Formula & System & Functional & Remark & Result \\
\hline
clean (110)-oriented RuAl surface & C atom (in CH3; bonded to 3 H, and to Al and 2 Ru of the surface) of reacted GaMe3 (split into CH3Ga (on Ru), CH3 (on Ru) and CH3 (on Al and Ru)), adsorbed at a surface density of 1.00 × 10¹⁴ per cm² & r²SCAN+rVV10 & other products may be lower & d$_{min}$(C–H) 1.10 angstrom; length of the longest carbon–hydrogen bond 1.13 angstrom; C–Al(surf) bond length 2.25 angstrom; d$_{min}$(C_ads–Ru_surf) 2.27 angstrom; d$_{max}$(C–Ru) to the surface 2.29 angstrom; vertical distance above the highest heavy atom of the adsorbate-free surface 1.7 angstrom \\
bare (110)-oriented molybdenum surface & C atom (in CH3; bonded to 3 H, and to 3 Mo of the surface) of reacted SiMe3(NMe2) (split into C4H12NSi (on Mo) and CH3 (on Mo)), adsorbed at a surface density of 0.89 × 10¹⁴ per cm² & r²SCAN+rVV10 & other products may be lower & d$_{min}$(C–H) 1.11 angstrom; length of the longest carbon–hydrogen bond 1.13 angstrom; d$_{min}$(C_ads–Mo_surf) 2.28 angstrom; d$_{max}$(C–Mo) to the surface 2.48 angstrom; vertical distance above the highest heavy atom of the adsorbate-free surface 1.7 angstrom \\
hydroxylated ($\bar{1}$11) face of monoclinic-phase HfO$_{2}$ bearing 2.3 terminal and 2.3 bridging OH groups per square nanometer & C atom (in C6H17HfN2; bonded to 3 H and N; one of 2 alike) of the adsorbed product of the step O-Hf(NEtMe)3* → O-HfH(NEtMe)2* + MeN=CHMe (earlier: Hf(NEtMe)4 binds at O-H and loses NEtMe as HNEtMe), adsorbed at a surface density of 0.76 × 10¹⁴ per cm² & r²SCAN+rVV10 & the product may have lower forms & d$_{min}$(C–H) 1.09 angstrom; length of the longest carbon–hydrogen bond 1.10 angstrom; d(C–N) 1.45 angstrom; vertical distance above the highest heavy atom of the adsorbate-free surface 3.3 angstrom \\
bare (111)-oriented platinum surface & C atom (in C9H9O3Ru; bonded to 2 H, C and Ru; C-C 1.43 Å, C-Ru 2.18 Å) of the adsorbed product of the step Ru(dmbd)(CO)3 → C9H9O3Ru* + H* (Ru(dmbd)(CO)3 dissociates at a C-H bond of one of the diene's methyls; dmbd = 2,3-dimethylbutadiene), adsorbed at a surface density of 0.94 × 10¹⁴ per cm² & r²SCAN+rVV10 & the program warned about the relaxation's electronic state; the product may have lower forms & d$_{min}$(C–H) 1.08 angstrom; length of the longest carbon–hydrogen bond 1.09 angstrom; vertical distance above the highest heavy atom of the adsorbate-free surface 4.3 angstrom \\
bare (0001) surface of α-Al$_{2}$O$_{3}$ & C atom (bonded to 3 H and C; C-C 1.48 Å) of intact adsorbed acetylacetone (enol), adsorbed at a surface density of 0.73 × 10¹⁴ per cm² & r²SCAN+rVV10 & at best metastable, as a reacted form is lower & d$_{min}$(C–H) 1.09 angstrom; length of the longest carbon–hydrogen bond 1.10 angstrom; vertical distance above the highest heavy atom of the adsorbate-free surface 2.8 angstrom \\
OH/H-terminated Si(100)-(2×1) (one of each per dimer, all OH on the same side of the dimer row) & C atom (bonded to 3 H and Ga; one of 3 alike) of intact adsorbed GaMe3, adsorbed at a surface density of 0.85 × 10¹⁴ per cm² & r²SCAN+rVV10 & - & d$_{min}$(C–H) 1.09 angstrom; length of the longest carbon–hydrogen bond 1.10 angstrom; d(C–Ga) 1.98 angstrom; vertical distance above the highest heavy atom of the adsorbate-free surface 1.1 angstrom \\
Ru(0001) with 1 ML of H in fcc sites & C atom (in C4H9O; bonded to 2 H, O and C) of reacted butanal (turned into C4H9O (with H from the slab, on Ru)), adsorbed at a surface density of 0.99 × 10¹⁴ per cm² & r²SCAN+rVV10 & other products may be lower & d$_{min}$(C–H) 1.09 angstrom; length of the longest carbon–hydrogen bond 1.10 angstrom; d(C–O) 1.44 angstrom; bond length d(C-C) 1.51 angstrom; vertical distance above the highest heavy atom of the adsorbate-free surface 2.9 angstrom \\
bare Si0.5Ge0.5(100), with buckled dimers (p(2×2)) & C atom (in C2H6N; bonded to 3 H and N; one of 2 alike) of reacted SiMe2(NMe2)2 (split into C4H12NSi (on Ge and Si) and C2H6N (on Si)), coverage 0.82 per nm² & r²SCAN+rVV10 & one random arrangement of the alloy; other products may be lower & d$_{min}$(C–H) 1.09 angstrom; length of the longest carbon–hydrogen bond 1.10 angstrom; d(C–N) 1.45 angstrom; vertical distance above the highest heavy atom of the adsorbate-free surface 1.5 angstrom \\
amorphous InGaZnO4 with 6.9 OH per nm² & C atom (in a molecule with no bond to the surface; bonded to 2 H and 2 C; one of 2 alike) of intact adsorbed Ru(EtCp)2, coverage 0.86 per nm² & r²SCAN+rVV10 & one small patch, and a learned potential made the glass; the surface is metastable, as it has a lower form & d$_{min}$(C–H) 1.09 angstrom; length of the longest carbon–hydrogen bond 1.10 angstrom; d$_{min}$(C–C) 1.49 angstrom; longest C–C bond 1.53 angstrom; vertical distance above the highest heavy atom of the adsorbate-free surface 3.0 angstrom \\
clean C54 TiSi$_{2}$(001) surface & C atom (bonded to 3 H and Al, and to Ti of the surface; one of 3 alike) of intact adsorbed AlMe3, adsorbed at a surface density of 0.64 × 10¹⁴ per cm² & r²SCAN+rVV10 & the thin slab distorts; the surface is metastable, as it has a lower form; a bond of the surface opens & d$_{min}$(C–H) 1.09 angstrom; length of the longest carbon–hydrogen bond 1.11 angstrom; d(C–Al) 2.12 angstrom; C–Ti(surf) bond length 2.35 angstrom; vertical distance above the highest heavy atom of the adsorbate-free surface 2.2 angstrom \\
gaseous (cyclopentadienyl)tris(dimethylamido)hafnium (HfCp(NMe2)3) & C atom (bonded to 3 H and N; one of 6 alike), isolated molecule & r²SCAN+rVV10 & - & d$_{min}$(C–H) 1.09 angstrom; length of the longest carbon–hydrogen bond 1.10 angstrom; d(C–N) 1.45 angstrom \\
clean (010)-oriented NiSi surface (Pnma convention, b shorter than a and c) & C atom (bonded to 2 H, C and Ga, and to Ni of the surface) of intact adsorbed GaEt3, adsorbed at a surface density of 0.89 × 10¹⁴ per cm² & r²SCAN+rVV10 & the thin slab distorts; the surface is metastable, as it has a lower form; partly dissociated, with a bond stretched by over 18%; at best metastable, as a reacted form is lower & d$_{min}$(C–H) 1.10 angstrom; length of the longest carbon–hydrogen bond 1.11 angstrom; bond length d(C-C) 1.52 angstrom; d(C–Ga) 2.34 angstrom; C–Ni(surf) bond length 2.09 angstrom; vertical distance above the highest heavy atom of the adsorbate-free surface 2.2 angstrom \\
bare (110)-oriented tungsten surface & C atom (in C2H4O; bonded to 3 H and C, and to W of the surface) of reacted acetic acid (split into C2H4O (on W) and O (on W)), adsorbed at a surface density of 0.88 × 10¹⁴ per cm² & r²SCAN+rVV10 & other products may be lower & d$_{min}$(C–H) 1.09 angstrom; length of the longest carbon–hydrogen bond 1.16 angstrom; bond length d(C-C) 1.50 angstrom; C–W(surf) bond length 2.51 angstrom; vertical distance above the highest heavy atom of the adsorbate-free surface 2.5 angstrom \\
clean (10$\bar{1}$0)-oriented AlN surface & C atom (in C4H13N2Si; bonded to 3 H and N; one of 4 alike) of reacted SiH(NMe2)3 (split into C4H13N2Si (on Al and N) and C2H6N (on Al)), adsorbed at a surface density of 1.08 × 10¹⁴ per cm² & r²SCAN+rVV10 & other products may be lower & d$_{min}$(C–H) 1.09 angstrom; length of the longest carbon–hydrogen bond 1.10 angstrom; d(C–N) 1.45 angstrom; vertical distance above the highest heavy atom of the adsorbate-free surface 4.3 angstrom \\
Ir(111), with a quarter layer of O in fcc hollows (2×2) & C atom (in C4H10Al; bonded to 2 H, C and Al, and to Ir of the surface) of reacted AlEt3 (split into C4H10Al (on Ir and O) and C2H5 (on O)), coverage 0.98 per nm² & r²SCAN+rVV10 & other products may be lower & d$_{min}$(C–H) 1.09 angstrom; length of the longest carbon–hydrogen bond 1.12 angstrom; bond length d(C-C) 1.52 angstrom; d(C–Al) 2.25 angstrom; C–Ir(surf) bond length 2.21 angstrom; vertical distance above the highest heavy atom of the adsorbate-free surface 1.2 angstrom \\
OH-terminated α-cristobalite SiO$_{2}$(101) bearing 4.9 single Si–OH groups per square nanometer & C atom (in C10H18HfNO; bonded to 3 H and N; one of 2 alike) of the adsorbed product of the step O-Hf(C5H5)(NMe2)2* + iPrOH → O-Hf(C5H5)(NMe2)(OiPr)* + HNMe2 (earlier: HfCp(NMe2)3 binds at O-H and loses NMe2 as HNMe2), adsorbed at a surface density of 0.61 × 10¹⁴ per cm² & r²SCAN+rVV10 & the product may have lower forms & d$_{min}$(C–H) 1.09 angstrom; length of the longest carbon–hydrogen bond 1.10 angstrom; d(C–N) 1.45 angstrom; vertical distance above the highest heavy atom of the adsorbate-free surface 1.7 angstrom \\
hydroxylated β-Ga$_{2}$O$_{3}$(010) surface with 5.8 terminal and 5.8 bridging OH groups per nm² & C atom (in C9H24HfN3; bonded to 3 H and N; one of 3 alike) of the adsorbed product of the step O-H* + Hf(NEtMe)4 → O-Hf(NEtMe)3* + HNEtMe, adsorbed at a surface density of 0.73 × 10¹⁴ per cm² & r²SCAN+rVV10 & the product may have lower forms & d$_{min}$(C–H) 1.09 angstrom; length of the longest carbon–hydrogen bond 1.10 angstrom; d(C–N) 1.45 angstrom; vertical distance above the highest heavy atom of the adsorbate-free surface 3.4 angstrom \\
bare (0001)-oriented cobalt surface & C atom (in C4H10Al; bonded to 3 H and C; one of 2 alike) of reacted AlEt3 (split into C4H10Al (on Co) and C2H5 (on Co)), adsorbed at a surface density of 1.19 × 10¹⁴ per cm² & r²SCAN+rVV10 & other products may be lower & d$_{min}$(C–H) 1.09 angstrom; length of the longest carbon–hydrogen bond 1.10 angstrom; bond length d(C-C) 1.53 angstrom; vertical distance above the highest heavy atom of the adsorbate-free surface 3.5 angstrom \\
gaseous tetrakis(dimethylamido)tin (Sn(NMe2)4) & C atom (bonded to 3 H and N; one of 8 alike), molecule in isolation & r²SCAN+rVV10 & - & d$_{min}$(C–H) 1.09 angstrom; length of the longest carbon–hydrogen bond 1.10 angstrom; d(C–N) 1.45 angstrom \\
bare MgO(100) & C atom (bonded to 3 H and Si; one of 3 alike) of intact adsorbed SiMe3Cl, coverage 0.71 per nm² & r²SCAN+rVV10 & at best metastable, as a reacted form is lower & d$_{min}$(C–H) 1.09 angstrom; length of the longest carbon–hydrogen bond 1.10 angstrom; d(C–Si) 1.86 angstrom; vertical distance above the highest heavy atom of the adsorbate-free surface 3.1 angstrom \\
pristine (0001) facet of β-phase Si$_{3}$N$_{4}$ & C atom (bonded to 3 H and C; C-C 1.48 Å) of intact adsorbed acetylacetone (enol), adsorbed at a surface density of 0.67 × 10¹⁴ per cm² & r²SCAN+rVV10 & the surface is metastable, as it has a lower form; at best metastable, as a reacted form is lower & d$_{min}$(C–H) 1.09 angstrom; length of the longest carbon–hydrogen bond 1.10 angstrom; vertical distance above the highest heavy atom of the adsorbate-free surface 2.8 angstrom \\
hydroxylated wurtzite ZnO(0001) with a bridging OH density of 5.6 × 10¹⁴ cm⁻² & C atom (in C2H6Al; bonded to 3 H and Al; C-Al 1.96 Å) of reacted AlMe2Cl (split into C2H6Al (on O) and Cl (on Zn)), adsorbed at a surface density of 0.92 × 10¹⁴ per cm² & r²SCAN+rVV10 & the slab has an unscreened polarization field; other products may be lower & d$_{min}$(C–H) 1.09 angstrom; length of the longest carbon–hydrogen bond 1.10 angstrom; vertical distance above the highest heavy atom of the adsorbate-free surface 3.4 angstrom \\
bare Rh(111) & C atom (in C4H12N2Si; bonded to 3 H and N; one of 4 alike) of reacted SiH2(NMe2)2 (split into C4H12N2Si (on Rh) and 2 × H (on Rh)), coverage 1.01 per nm² & r²SCAN+rVV10 & other products may be lower & d$_{min}$(C–H) 1.09 angstrom; length of the longest carbon–hydrogen bond 1.10 angstrom; d(C–N) 1.45 angstrom; vertical distance above the highest heavy atom of the adsorbate-free surface 4.7 angstrom \\
clean Ge(100)-p(2×2) surface with asymmetric dimers & C atom (in C2H6N; bonded to 3 H and N; one of 2 alike) of the adsorbed product of the step SiMe3(NMe2) → SiMe3* + NMe2*, adsorbed at a surface density of 0.78 × 10¹⁴ per cm² & r²SCAN+rVV10 & the product may have lower forms & d$_{min}$(C–H) 1.09 angstrom; length of the longest carbon–hydrogen bond 1.10 angstrom; d(C–N) 1.45 angstrom; vertical distance above the highest heavy atom of the adsorbate-free surface 1.5 angstrom \\
gaseous tris(ethylcyclopentadienyl)yttrium (Y(EtCp)3) & C atom (bonded to 2 H and 2 C; one of 3 alike), molecule in isolation & r²SCAN+rVV10 & - & d$_{min}$(C–H) 1.09 angstrom; length of the longest carbon–hydrogen bond 1.10 angstrom; d$_{min}$(C–C) 1.50 angstrom; longest C–C bond 1.53 angstrom \\
gaseous (di-sec-butylamino)silane (SiH3(NsBu2)) & C atom (bonded to 2 H and 2 C; one of 2 alike), molecule in isolation & r²SCAN+rVV10 & - & d$_{min}$(C–H) 1.09 angstrom; length of the longest carbon–hydrogen bond 1.10 angstrom; d$_{min}$(C–C) 1.52 angstrom; longest C–C bond 1.53 angstrom \\